First-principles data

CaZrIr2 (P4/mmm, #123) by DFT-r2SCAN → density of states within about 0.4 eV of the Fermi level 0.342 states/eV per atom